Computed values

With r2SCAN on r2SCAN+rVV10 geometries, we obtain for the adsorbed product of the step O-Ti(C5Me5)(OMe)2* + O3 → O-Ti(OMe)2(C5Me5O3)* (earlier: Ti(C5Me5)(OMe)3 binds at O-H and loses OMe as MeOH) on (101) face of alpha-cristobalite SiO₂ carrying 4.9 hydroxyls per square nanometre as single silanols (coverage 0.61 per nm²) (remark: the product may have lower forms) an adsorption-induced vacuum level shift ΔE_vac (relative to the surface without adsorbate) of -0.51 eV.
Calculations on reacted RuO4 (split into ORu (on Si) and 3 × O (on Si)) on NH₂- and H-passivated Si(100)-2×1 (one of each per dimer, NH₂ lining one side of the row and H the other) (coverage 0.85 per nm²) with r2SCAN on r2SCAN+rVV10 geometries (remark: other products may be lower) yield an adsorption-induced vacuum level shift ΔE_vac (relative to the surface without adsorbate) of 0.03 eV.
With r2SCAN on r2SCAN+rVV10 geometries, we obtain for reacted Hf(NMe2)4 (split into C6H18HfN3 (on O) and C2H7N (with H from the slab, with no bond to the surface)) on OH/H-terminated GaN(10-10) (one OH on each top-layer Ga, one H on each top-layer N) (coverage 1.01 per nm²) (remark: other products may be lower) an adsorption-induced vacuum level shift ΔE_vac (relative to the surface without adsorbate) of -0.04 eV.
With r2SCAN on r2SCAN+rVV10 geometries, we obtain for reacted SiMe3Cl (split into C2H6ClSi (on C and Si) and CH3 (on Si)) on clean hexagonal 4H-SiC(11-20) (coverage 0.93 per nm²) (remark: other products may be lower) an adsorption-induced vacuum level shift ΔE_vac (relative to the surface without adsorbate) of -1.02 eV.
Calculations on intact adsorbed SiH2(NHtBu)2 on surface-fluorinated (-111)-oriented monoclinic HfO₂ (fluorine areal density 18.3 nm⁻²) (coverage 0.76 per nm²) with r2SCAN on r2SCAN+rVV10 geometries (remark: the surface is metastable, as it has a lower form; a bond of the surface opens) yield an adsorption-induced vacuum level shift ΔE_vac (relative to the surface without adsorbate) of -0.72 eV.
With r2SCAN on r2SCAN+rVV10 geometries, we obtain for reacted MeOH (split into CH3O (on C) and H (on C)) on bare diamond(100) with an (2×1) reconstruction of symmetric dimers (coverage 0.99 per nm²) (remark: other products may be lower) an adsorption-induced vacuum level shift ΔE_vac (relative to the surface without adsorbate) of -0.58 eV.
Calculations on intact adsorbed EtOH on a-Ta₂O₅ functionalized with OH at 4.7 groups/nm² (coverage 0.79 per nm²) with r2SCAN on r2SCAN+rVV10 geometries (remark: one small patch, and a learned potential made the glass; the surface is metastable, as it has a lower form) yield an adsorption-induced vacuum level shift ΔE_vac (relative to the surface without adsorbate) of -0.10 eV.
With r2SCAN on r2SCAN+rVV10 geometries, we obtain for intact adsorbed aniline on bare zinc-blende ZnS(110) (coverage 0.82 per nm²) an adsorption-induced vacuum level shift ΔE_vac (relative to the surface without adsorbate) of -0.86 eV.
With r2SCAN on r2SCAN+rVV10 geometries, we obtain for the adsorbed product of the step O-H* + Hf(NEtMe)4 → O-Hf(NEtMe)3* + HNEtMe on hydroxylated m-ZrO₂(-111) with 2.3 terminal OH, 2.3 bridging OH and 2.3 H₂O per nm² (coverage 0.75 per nm²) (remark: the product may have lower forms) an adsorption-induced vacuum level shift ΔE_vac (relative to the surface without adsorbate) of -0.17 eV.
With r2SCAN on r2SCAN+rVV10 geometries, we obtain for reacted F2 (split into 2 × F (on In)) on bixbyite In₂O₃ exposing an adsorbate-free (111) plane (coverage 0.56 per nm²) (remark: other products may be lower) an adsorption-induced vacuum level shift ΔE_vac (relative to the surface without adsorbate) of 0.30 eV.
Calculations on reacted HfCl4 (split into Cl3Hf (on O and Y) and Cl (on Y)) on OH-terminated bixbyite Y₂O₃(111) with a bridging OH density of 3.1 nm⁻² (coverage 0.52 per nm²) with r2SCAN on r2SCAN+rVV10 geometries (remark: other products may be lower) yield an adsorption-induced vacuum level shift ΔE_vac (relative to the surface without adsorbate) of 1.46 eV.
With r2SCAN on r2SCAN+rVV10 geometries, we obtain for the adsorbed product of the step MeOH → OMe* + H* (MeOH dissociates at a bond to H) on pristine GaAs (110) facet (coverage 0.74 per nm²) (remark: the product may have lower forms) an adsorption-induced vacuum level shift ΔE_vac (relative to the surface without adsorbate) of -0.12 eV.